Calculated properties

CoNiSi2(110) surface in Pmm2, #25, slab thickness = 4.3 Å
functional: DFT-PBEsol
theoretical VBM–CBM gap: 0.00 eV

Ga3Al2N5 in Cm, #8, Sn dopant on an Al site (site 1 of 2), substitution level 1/6
functional: DFT-PBE
remark: doubtful: it includes the strain energy of another functional's geometry
substitutional energy: 5.32 eV